HfZr2Ti4N7 (space group R3m) was studied in MS-B86bl, where its N(E) within ~0.4 eV of E_F equals 0.375 states/eV per atom.
Within PBEsol, Pt substituting for Fe (14-fold site) in Fe4Al3B2 (space group P4/mmm) (1 in 16) is found to have a N(E) within ~0.4 eV of E_F of 0.457 states/eV per atom.